Computed values

Formula & Symmetry & System & Theory & Remark & Result \\
\hline
wurtzite AlN co-doped with Mg (16.7% of cation sites) and Zr (16.7% of cation sites) & - & (0001) film, biaxial strain ε = -1%, one quasi-random cation arrangement in an Al$_{32}$Mg$_8$Zr$_8$N$_{48}$ cell & r²SCAN & not checked against measurements & piezoelectrically stiffened longitudinal sound velocity along the c axis 8.90 km s⁻¹ \\
gas-phase ion-pair formation e⁻ + SnCl2(PMe3) → SnCl2⁻ + PMe3⁺ + e⁻ & - & - & PBE0-D3(BJ)//ωB97X-D3(BJ) & not checked against measurements & thermodynamic threshold energy at 0 K 7.18 eV \\
gas-phase reaction [SiMe2]2 → 2 SiMe2 & - & - & ωB97M-V//PBE0-D3(BJ) & not checked against measurements & ΔH_298K of dissociation 202.9 kJ mol⁻¹; Gibbs free energy of reaction at 298 K and 1 bar 148 kJ mol⁻¹; Gibbs free energy of reaction at 500 K and 1 bar 109 kJ mol⁻¹; Gibbs free energy of reaction at 700 K and 1 bar 70 kJ mol⁻¹ \\
AlN & - & vacancy–O complex (V$_\text{Al}$–O$_\text{N}$), q = +1, S = 3/2, approximate Cs symmetry & PBEsol on HSE06 geometries & a state with opposed spins is lower; the ground state is unsure & summed spin population Σρ(Al) 0.07 electrons; summed spin population Σρ(N) 2.91 electrons; summed spin population Σρ(O) 0.02 electrons \\
CH$_3$O adsorbed on the Al/Ni-terminated NiAl(110) surface & - & - & r²SCAN+rVV10//rev-vdW-DF2 & the same calculation in rev-vdW-DF2 missed its lab check & reaction energy to form it from the gases CH$_4$, H$_2$O and H$_2$ 0.23 eV \\
pyridine adsorbed on bare α-Al2O3(0001) & - & coverage 0.73 per nm², intact & r²SCAN+rVV10 & - & adsorption energy, negative when adsorption is favourable -2.03 eV \\
NiF* -> Ni* + F* on Ni/Si-terminated NiSi (111) & - & - & harmonic transition-state theory on r²SCAN+rVV10//rev-vdW-DF2 & the same calculation in rev-vdW-DF2 missed its lab check on barriers; no saddle was found on the path & log10(k$_{rev}$/s⁻¹) at 300 °C, per site at unit coverages 3.8 \\
gas-phase reaction In(NMe2)2 → In(NMe2) + NMe2 & - & - & PBE0-D3(BJ) & not checked against measurements & DH_298 (bond dissociation enthalpy) 62.7 kJ mol⁻¹; molar reaction entropy Δ_rS_m at 298 K and 1 bar 165 J/(mol K) \\
hydroxylated monoclinic ZrO2(-111), with 4.5 bridging OH per nm² & - & N atom (in C2H7NOZr; bonded to 2 C and Zr, and to Zr of the surface) of the adsorbed product of the step (O)2Zr(NMe2)2* + H2O → (O)2Zr(NMe2)(OH)* + HNMe2 (earlier: Zr(NMe2)4 binds at O-H and loses NMe2 as HNMe2, then the grafted group loses NMe2 as HNMe2 to another O-H), coverage 0.75 per nm² & r²SCAN+rVV10 & the product may have lower forms & d$_{min}$(N–C) 1.46 Å; maximum N–C bond length 1.47 Å; length of the N–Zr bond 2.34 Å; d(N–Zr_surf) 2.32 Å; vertical offset Δz from the highest non-H atom of the pre-adsorption surface 1.0 Å \\
hexagonal ZnO & P6$_3$mc & hexagonal wurtzite, shear plane (0001), shear direction [1$\bar{1}$00], cell otherwise free to deform & r²SCAN & - & energy increase ΔE relative to the unsheared crystal at 21% shear strain 58.0 meV atom⁻¹; energy increase ΔE relative to the unsheared crystal at 24.5% shear strain 77.0 meV atom⁻¹; energy increase ΔE relative to the unsheared crystal at 28% shear strain 97.6 meV atom⁻¹; energy increase ΔE relative to the unsheared crystal at 31.5% shear strain 119.0 meV atom⁻¹; energy increase ΔE relative to the unsheared crystal at 35% shear strain 140.3 meV atom⁻¹; energy increase ΔE relative to the unsheared crystal at 38.5% shear strain 159.5 meV atom⁻¹ \\
bilayer MoSe$_2$ (0° twist, sliding from AbA BcB to AbA CaC) & - & anion sites in capitals, lowest plane first, at a biaxial strain of +2% & optB86b-vdW & the same calculation in r2SCAN+rVV10 missed its lab check; sensitive to the choice of valence shells & shear DW width (FK model) 3.46 nm \\
TiN(111) with a complete O monolayer at the would-be N positions and 1/3 ML of H bound to O & - & C atom (in C6H18HfN3; bonded to 3 H and N; one of 6 alike) of the adsorbed product of the step O-H* + Hf(NMe2)4 → O-Hf(NMe2)3* + HNMe2, adsorbed at an areal density of 1.08/nm² & r²SCAN+rVV10 & an idealized termination; the product may have lower forms & length of the C–H bond 1.10 Å; length of the C–N bond 1.45 Å; vertical offset Δz from the highest non-H atom of the pre-adsorption surface 2.7 Å \\